TASK gives CsF6RbSn2 (Amm2, No. 38) a harmonic average of the effective mass of holes over crystal directions of 0.804 m₀.
GW (G₀W₀@HSE06) gives Au3NbSeTe3 (R3m, No. 160) a calculated min. direct gap of 1.986 eV.
r2SCAN gives Hf2RuW (P4/mmm, No. 123) a V/N of 17.6 A^3/atom.
PET-OMAD-S+D3(BJ) (machine-learned potential) predicts that Rb2MgC2O6 (R-3m) has an isotropic shear modulus μ (Hill approximation) of 26.80 GPa, a Young's modulus E in the Hill approximation of 70.24 GPa, a Poisson's ratio (Hill) of 0.310, a speed of sound (longitudinal, polycrystalline) of 5.078 km/s, an aggregate shear-wave velocity VS of 2.663 km/s and a Debye temperature from elastic wave velocities of 381.1 K.
MACE-MPA-0 (machine-learned potential) gives Y4Te3S4 (C2/m) a V/N of 28.0 A^3/atom.
PBEsol gives SrMn2Bi2 (I4/mmm) (at 0.5 GPa) a V/N of 25.6 A^3/atom.
PBEsol predicts that As2Ga6P3Sb (Cm, No. 8) (remark: doubtful: the gap is so narrow that the bands may be inverted) has a conduction-band effective mass of 0.08 m₀.
optPBE-vdW gives AlGaLa (P63/mmc, No. 194) an incompressibility of 64 GPa.
SevenNet-0 (machine-learned potential) gives MoNbZr (Imma, No. 74) an isotropic shear modulus μ (Hill approximation) of 24.28 GPa, a Young's modulus E in the Hill approximation of 69.43 GPa, a Poisson's ratio (Hill) of 0.430, a speed of sound (longitudinal, polycrystalline) of 4.988 km/s, an aggregate shear-wave velocity VS of 1.749 km/s and a Debye temperature from elastic wave velocities of 219.8 K.
OFR2 predicts that L21 AlNi2V has a V/N of 11.8 A^3/atom.
r2SCAN gives BF4In (I-42m, No. 121) an E_f of -2.70 eV/atom.
MACE-MPA-0 (machine-learned potential) gives MgOY3 (Pm-3m, No. 221) an incompressibility of 73 GPa.
r2SCAN+D3(BJ) gives CdMgTe4Zn2 (I-42m, No. 121) a harmonic average of the effective mass of holes over crystal directions of 0.301 m₀.
PBEsol predicts that ordered BaSe0.5Te0.5 (R-3m, No. 166) has a V/N of 38.5 A^3/atom.
PBEsol+DMFT gives RuSiZr (Pnma, No. 62) a largest persistent d-electron local moment in the paramagnet of 0.065 μB, a largest unscreened (instantaneous) d-shell local moment of 1.464 μB and a quasiparticle mass renormalization of 1.059.
PBEsol predicts that SrZrN2 (R-3m) has a V/N of 14.2 A^3/atom.